When gaseous AsHMe2 (name: dimethylarsine) is calculated with G0W0@ωB97X-D3(BJ)//ωB97X-D3(BJ), the BE of occupied level 1 (levels counted from the highest, degeneracies grouped) is 9.2 eV, the BE of occupied level 2 (levels counted from the highest, degeneracies grouped) is 11.4 eV, the BE of occupied level 3 (levels counted from the highest, degeneracies grouped) is 11.8 eV, the BE of occupied level 4 (levels counted from the highest, degeneracies grouped) is 14.2 eV, the BE of occupied level 5 (levels counted from the highest, degeneracies grouped) is 14.8 eV and the BE of occupied level 6 (levels counted from the highest, degeneracies grouped) is 18.5 eV.

When La at the Ta position (LaTa) in tantalum hemicarbide in P-3m1, trigonal is calculated with r2SCAN meta-GGA (remark: not checked against measurements), the heat of solution of lanthanum (references: bulk La and bulk Ta) is 4.81 eV.

When MgZnO2 (Pmc2₁) with 6.25% Ge substitution for Mg (1.3×10²¹ cm⁻³) (non-SOC calculation, ordered alloy host at its undoped r2SCAN lattice constants, periodic neutral impurity array) is calculated with TASK on r²SCAN geometries (remark: not checked against measurements), the electron–dopant scattering potential (rms matrix element × cell volume) for states 0.74 Å⁻¹ apart and 1.26 eV from the band edge is 200 eV Å³.

When randomly distributed substitutional Pd on Al sites in aluminum in Fm-3m, cubic (c = 12.0/100 per lattice site) is calculated with DFT (PBEsol), the Fermi-level DOS per atom is 0.37 states/(eV atom).

When vacancy-mediated Rh diffusion in tantalum diboride in P6/mmm, hexagonal (substitutional on the Ta site, paired with V_Ta) is calculated with r2SCAN meta-GGA, the Bader charge of Rh in the lowest-energy configuration is -0.17 e, the μ(Rh) in the lowest-energy state is 0 μ_B, the defect-induced volume change upon relaxation, lowest-energy state is -2.1 Å^3, the d_min(Rh-B) in the lowest-energy configuration is 2.11 angstrom and the d_min(Rh-Ta) in the lowest-energy configuration is 2.68 angstrom.

We ran PBEsol on r²SCAN geometries on interstitial Sn in amorphous W2N (geometry-optimized from the largest cavities, site average) (remark: the same calculation in r2SCAN missed its lab check; a learned potential made the glass; an estimate, as the glass settled further at some sites; a lower path may be missing; the glass settled further at some sites; single hops understate the barrier to diffusion) and found that its E_sol(TS) of the lowest-barrier hop, ref. bulk Sn is 3.73 eV.

When the reactant complex of the gas-phase protolysis Al(CH3CH(CH3)O)(CH3)2 + PH3 → Al(CH3CH(CH3)O)(CH3)(PH2) + CH4 (multiplicity: singlet) is calculated with r²SCAN-D4//ωB97X-D3(BJ) (remark: not checked against measurements), the enthalpy relative to the separated reactants at 298 K is -40.1 kJ/mol.

When the ligand transfer O* + SiF4 → O-SiF3* + F*, which hands F to a top Zr atom (originally bonded to 6 O) on bare monoclinic ZrO2(-111) (1.33 nm² cell) is calculated with r²SCAN+rVV10, the ΔZPE of adsorption before reaction is 0.05 eV and the ZPE correction to the reaction energy (separated reactants → product) is 0.04 eV.

When a Hf atom (bonded to 3 N and 5 C, and to O and F of the surface) of intact adsorbed HfCp(NMe2)3 on F-terminated monoclinic HfO2(001) (7.6 bridging F/nm²) (coverage = 0.95/nm2) is calculated with HSE06 ΔSCF on r²SCAN+rVV10 geometries (remark: its lab check passed, but had no case like this; one of several forms of this termination; the surface is metastable, as it has a lower form; its calibration, in a metal, may not carry over; less sure for a transition metal in a compound), the Hf 4f7/2 binding energy (referenced to the vacuum level of the adsorbate-free surface, calibrated to one measured line) is 22.06 eV.

When an In atom (with a share of the trapped electrons; neighbours O at 2.16, 2.19, 2.26 and 2.38 Å; nearest metal In at 3.12 Å; 3.23 Å from the defect) at interstitial H (charge -1; as a hydroxyl; nearest metals Ga at 2.5 Å, In at 2.6 Å, Zn at 2.6 Å, Zn at 3.0 Å and In at 3.1 Å) in amorphous oxide with a metal composition of In:Ga:Zn = 3:2:1 is calculated with LAK ΔSCF on r²SCAN geometries (remark: not checked against measurements; a learned potential made the glass; it may ionize in a larger cell; metals trap two of the electrons, and in HSE06 such forms are almost never as stable as charge +1; includes a lasting rearrangement of the glass; without the cell's charged background, about 0.2 eV higher per unit of positive charge), the In 3d core-level shift (CLS) from the mean In binding energy in the pristine film is -0.45 eV.

We ran PBEsol ΔSCF on HSE06 geometries on a Si atom (bonded to 4 Si at 2.32 to 2.37 Å; 3.2 Å from the defect's centre; 7.9 Å into the Si from the other interface) at interstitial H (charge +1; 8.3 Å into the Si from the interface) in a stack of Si3N4-on-silicon system with (001) substrate orientation (remark: atoms' shifts narrowly missed their lab check; one small model of the interface; the frozen core made Si's shifts 12% too large in test molecules) and found that its Si 2p binding energy shift with respect to the average in the interior of defect-free silicon is 0.34 eV, its Si 2p ΔBE (initial-state part, ref. mean BE inside the Si without the defect) is 0.33 eV and its Si 2p final-state shift, referenced to the mean peak position in the interior of the pristine Si is 0.01 eV.

We ran harmonic transition-state theory on r²SCAN+rVV10//rev-vdW-DF2 on the reaction SiH3CH3* → CH3* + SiH3* on Ni-terminated δ-Ni2Si(100) (axes b < a < c) precovered with 13.4 Si per nm² (A = 1.05 nm²) (remark: the same calculation in rev-vdW-DF2 missed its lab check on clean surfaces' barriers; the surface itself rearranges) and found that its log10 k_fwd (s⁻¹) at 200 °C is -2.0, its log10 k_fwd (s⁻¹) at 300 °C is 0.3, its log10 k_fwd (s⁻¹) at 400 °C is 2.0, its log10 of the reverse rate constant in s⁻¹ at 300 °C, per site at unit coverages is -15.1 and its log10 of the fraction of gas-phase collisions with the surface that lead to reaction at 300 °C is -11.4.

When the vapor-phase exchange reaction of Ta(CH3)3Cl2 with SiH3N(CH3)2 yielding Ta(N(CH3)2)(CH3)2Cl2 and SiH3CH3 is calculated with transition-state theory with Eckart tunneling on ωB97M-V//ωB97X-D3(BJ) (remark: not checked against measurements), the log₁₀ reaction probability per collision (100 °C, high-pressure limit) is -20.5, the log₁₀ reaction probability per collision (200 °C, high-pressure limit) is -17.9, the log₁₀ reaction probability per collision (300 °C, high-pressure limit) is -16.1 and the log₁₀ reaction probability per collision (400 °C, high-pressure limit) is -14.8.

We ran RPBE on rescaled r²SCAN geometries on a free-standing 0.42 nm diameter [10-10] nanowire of Ti in P63/mmc (4 atoms per repeat, 300 K, current along the wire) (remark: not checked against measurements) and found that its Sharvin conductance at a Fermi-level offset of -0.2 eV is 3.65 G₀, its Sharvin conductance at a Fermi-level offset of -0.1 eV is 3.92 G₀, its Sharvin conductance at a Fermi-level offset of +0.1 eV is 3.90 G₀ and its Sharvin conductance at a Fermi-level offset of +0.2 eV is 3.19 G₀.

When a C atom (bonded to 2 N, and to Co of the surface) of intact adsorbed 1,3-dimethylimidazol-2-ylidene on Co(0001) (clean surface) (coverage = 1.19/nm2) is calculated with r²SCAN ΔSCF on r²SCAN+rVV10 geometries (remark: not checked against measurements), the core-level C 1s binding-energy shift (relative to C bonded to 2 N in gaseous IMe, after adding the adsorbate-free surface's work function) is 0.53 eV, the initial-state part of the C 1s shift (relative to C bonded to 2 N in gaseous IMe, after adding the adsorbate-free surface's work function) is 3.25 eV and the final-state (screening) part of the C 1s shift (relative to C bonded to 2 N in gaseous IMe, after adding the adsorbate-free surface's work function) is -2.72 eV.

We ran rev-vdW-DF2//r²SCAN+rVV10 on the etch step *RuO + *F → RuOF(g) (the Ru is an adatom, and takes F from the terrace) on Ru(10-10) with 4.4×10¹⁴ F/cm² on its terrace (cell area 0.92 nm²) (remark: not checked against measurements; its electronic state is in doubt; r2SCAN+rVV10's magnetism here may be an artefact; the open-shell product is less sure; the saddle may be that of another motion) and found that its effective activation energy E_a,eff (largest uphill climb from any state to a later one, desorption included) is 5.37 eV.